Relaxed structures from a DFT study of As on Ga's site next to B on Ga's site in GaAs (F-43m)

They can include metastable forms, forms that only their symmetry keeps from distorting, and reference structures, such as a clean host or a free molecule. Many lattices were held, and may come from another functional. Learned potentials proposed many of the starting structures, and made any amorphous part.

A supercell with the defect (109 As, 1 B and 106 Ga atoms, charge +1, net moment 1 μB), relaxed in HSE06:
216
Lattice="0 0 -17.0037 17.0042 0 0 0 -17.0043 0" pbc="T T T"
Ga 14.152 -14.153 -16.951
As 1.413 -15.554 -15.58
As 7.045 -15.596 -15.633
As 12.727 -15.583 -15.575
As 4.229 -12.811 -15.636
As 9.906 -12.751 -15.593
As 15.581 -12.727 -15.581
As 1.42 -9.916 -15.591
As 7.07 -9.928 -15.596
As 12.75 -9.912 -15.591
As 4.246 -7.078 -15.593
As 9.914 -7.088 -15.59
As 15.594 -7.076 -15.594
As 7.085 -4.252 -15.589
As 1.423 -4.195 -15.639
As 12.753 -4.25 -15.585
As 4.262 -1.414 -15.597
As 9.912 -1.417 -15.588
As 15.512 -1.421 -15.518
Ga 8.476 -17.002 -14.192
Ga 5.663 -14.179 -14.188
Ga 11.314 -14.157 -14.159
Ga 2.831 -11.363 -14.202
Ga 8.492 -11.333 -14.172
Ga 14.157 -11.318 -14.156
Ga 0.003 -8.496 -14.172
Ga 5.66 -8.504 -14.175
Ga 11.331 -8.5 -14.169
Ga 8.499 -5.672 -14.169
Ga 14.171 -5.672 -14.17
Ga 2.833 -5.638 -14.196
Ga 0.015 -2.839 -14.161
Ga 5.674 -2.838 -14.169
Ga 11.327 -2.834 -14.169
Ga 2.836 -0.034 -14.169
Ga 14.115 -16.964 -14.115
Ga 16.953 -14.148 -14.148
As 4.238 -15.588 -12.769
As 9.901 -15.591 -12.759
As 1.417 -12.761 -12.76
As 7.074 -12.759 -12.762
As 4.241 -9.934 -12.771
As 9.914 -9.92 -12.754
As 15.59 -9.912 -12.75
As 1.422 -7.069 -12.769
As 7.078 -7.089 -12.756
As 12.752 -7.085 -12.753
As 9.914 -4.253 -12.752
As 4.25 -4.247 -12.758
As 15.585 -4.249 -12.754
As 7.082 -1.415 -12.757
As 15.576 -15.582 -12.728
As 12.747 -12.749 -12.748
As 1.412 -1.417 -12.744
As 12.729 -1.423 -12.729
Ga 0 -17.003 -11.322
Ga 11.314 -17 -11.313
Ga 2.832 -14.175 -11.336
Ga 8.495 -14.17 -11.337
Ga 14.159 -14.157 -11.313
Ga 0 -11.337 -11.334
Ga 5.663 -11.336 -11.342
Ga 11.331 -11.332 -11.33
Ga 2.834 -8.502 -11.342
Ga 8.499 -8.502 -11.336
Ga 14.169 -8.501 -11.331
Ga 0.004 -5.671 -11.335
Ga 5.665 -5.67 -11.336
Ga 11.334 -5.669 -11.334
Ga 2.84 -2.837 -11.331
Ga 8.498 -2.833 -11.333
Ga 14.169 -2.834 -11.327
Ga 5.661 -0.003 -11.342
As 1.418 -15.585 -9.915
As 7.079 -15.589 -9.922
As 12.759 -15.591 -9.901
As 4.248 -12.756 -9.923
As 9.918 -12.756 -9.918
As 15.592 -12.751 -9.906
As 1.423 -9.931 -9.914
As 7.081 -9.92 -9.922
As 12.754 -9.92 -9.914
As 4.245 -7.076 -9.913
As 9.918 -7.086 -9.918
As 15.59 -7.088 -9.916
As 12.751 -4.253 -9.915
As 1.418 -4.25 -9.918
As 7.079 -4.25 -9.916
As 4.251 -1.417 -9.919
As 9.898 -1.416 -9.9
As 15.588 -1.417 -9.913
Ga 14.193 -17.003 -8.476
Ga 0.006 -14.171 -8.489
Ga 5.672 -14.166 -8.508
Ga 11.338 -14.17 -8.494
Ga 2.836 -11.358 -8.483
Ga 8.503 -11.334 -8.503
Ga 14.172 -11.334 -8.492
Ga 0.005 -8.511 -8.499
Ga 5.667 -8.5 -8.504
Ga 11.336 -8.502 -8.499
Ga 8.501 -5.668 -8.501
Ga 14.17 -5.672 -8.499
Ga 2.838 -5.647 -8.482
Ga 0.001 -2.837 -8.502
Ga 5.667 -2.832 -8.494
Ga 11.333 -2.833 -8.498
Ga 2.839 0.001 -8.503
Ga 8.479 0.001 -8.477
As 4.258 -15.586 -7.093
As 9.922 -15.589 -7.078
As 7.088 -12.753 -7.089
As 12.762 -12.759 -7.074
As 4.252 -9.921 -7.087
As 9.922 -9.92 -7.082
As 15.596 -9.928 -7.07
As 1.421 -7.087 -7.088
As 7.082 -7.081 -7.082
As 12.755 -7.089 -7.079
As 15.589 -4.253 -7.086
As 9.916 -4.25 -7.08
As 1.422 -1.418 -7.091
As 7.051 -1.411 -7.053
As 12.756 -1.415 -7.083
As 15.633 -15.597 -7.045
As 1.431 -12.793 -7.047
As 4.245 -4.212 -7.05
Ga 8.508 -14.166 -5.671
Ga 14.189 -14.18 -5.663
Ga 0.012 -11.356 -5.657
Ga 5.675 -11.333 -5.675
Ga 11.343 -11.336 -5.663
Ga 2.838 -8.503 -5.671
Ga 8.504 -8.5 -5.667
Ga 14.175 -8.504 -5.66
Ga 0.002 -5.674 -5.676
Ga 5.667 -5.658 -5.667
Ga 11.336 -5.67 -5.665
Ga 8.494 -2.831 -5.668
Ga 14.169 -2.839 -5.676
Ga 11.343 -0.003 -5.66
Ga 5.631 -16.991 -5.63
Ga 2.859 -14.222 -5.623
Ga 2.834 -2.773 -5.62
Ga 0.073 -0.006 -5.62
As 7.093 -15.586 -4.259
As 4.257 -12.749 -4.258
As 1.418 -9.917 -4.253
As 7.087 -9.921 -4.252
As 4.255 -7.086 -4.255
As 1.431 -4.258 -4.265
As 12.757 -4.247 -4.251
As 9.918 -1.416 -4.252
As 15.596 -1.414 -4.265
As 12.77 -15.588 -4.237
As 9.924 -12.756 -4.249
As 15.637 -12.813 -4.228
As 12.771 -9.934 -4.241
As 9.913 -7.076 -4.246
As 15.593 -7.078 -4.247
As 7.049 -4.213 -4.247
As 1.612 -15.76 -4.106
As 4.115 -1.252 -4.117
B 2.893 -16.993 -2.888
Ga 5.623 -14.221 -2.86
Ga 0.058 -2.788 -2.881
Ga 0.118 -14.233 -2.838
Ga 11.337 -14.176 -2.832
Ga 8.484 -11.358 -2.835
Ga 14.202 -11.364 -2.83
Ga 2.847 -11.326 -2.846
Ga 0.005 -8.498 -2.836
Ga 5.671 -8.503 -2.838
Ga 11.342 -8.502 -2.833
Ga 2.84 -5.673 -2.838
Ga 8.482 -5.648 -2.837
Ga 14.197 -5.637 -2.833
Ga 5.62 -2.774 -2.836
Ga 11.33 -2.837 -2.84
Ga 8.502 0.001 -2.838
Ga 14.171 -0.037 -2.834
As 1.69 -1.29 -1.699
As 4.107 -15.756 -1.61
As 9.914 -15.585 -1.419
As 15.588 -15.566 -1.407
As 7.046 -12.793 -1.431
As 12.762 -12.764 -1.417
As 1.423 -12.737 -1.424
As 4.253 -9.918 -1.419
As 9.914 -9.931 -1.423
As 15.591 -9.916 -1.421
As 1.419 -7.08 -1.419
As 7.087 -7.086 -1.422
As 12.768 -7.069 -1.423
As 4.263 -4.255 -1.431
As 9.917 -4.25 -1.419
As 15.639 -4.194 -1.425
As 7.089 -1.418 -1.423
As 12.742 -1.417 -1.413
Ga 2.839 -14.228 -0.116
Ga 2.874 -2.785 -0.06
Ga 5.62 -0.005 -0.071
Ga 8.489 -14.171 -0.007
Ga 5.658 -11.355 -0.011
Ga 0.001 -11.323 -0.002
Ga 11.336 -11.338 0.001
Ga 2.836 -8.499 -0.006
Ga 8.5 -8.511 -0.004
Ga 14.172 -8.496 -0.004
Ga 0.007 -5.656 -0.007
Ga 5.675 -5.672 -0.002
Ga 11.334 -5.671 -0.003
Ga 8.501 -2.837 -0.002
Ga 14.158 -2.841 -0.017
As 0.05 -0.041 -0.039
Ga 11.321 0.002 0
